aluminum nitride (AlN), H in an interstitial position neighboring Ga on the Al site, charge 0, spin 1/2, about Cs symmetry, nucleus: Al with 4 N at 1.88 to 1.90 Å, 3.97 Å from the atom with the most spin
functional: PBEsol on HSE06 geometries
remark: this charge is never the stable one
e²qQ/h of ²⁷Al: 1.79 MHz
spin density integrated over the atom's Voronoi cell: 0.012 electrons